Calculations on a two-dimensional crystal of CuInSe₂ (copper indium selenide) with DFT (PBEsol) yield an ionization potential (IP) of 5.3 eV. With PET-OMat-S (machine-learned potential), we obtain for Pd₃Co₃Sn₂ (R3̄m, rhombohedral) (remark: without LO-TO splitting) an ω_max(Γ) of 210 1/cm. With PBEsol+D3(BJ), we obtain for beta-gallium monosulfide (P6₃/mmc, hexagonal) (+3% biaxial strain in the (0001) plane, other dimensions held) (remark: without LO-TO splitting) an ω_max(Γ) of 356 1/cm. Measurements on unstrained GaS (β, P63/mmc) find a highest zone-centre phonon of 360.7 cm⁻¹ (298 K, A1g mode, Raman). With hybrid DFT (HSE06), we obtain for tetragonal BaTiO3 (P4mm) a calculated lowest direct bandgap of 3.664 eV. When it is measured, the smallest direct gap is 3.13 eV (tetragonal, single crystal, 298 K, from k^2 extrapolation, optical absorption edge).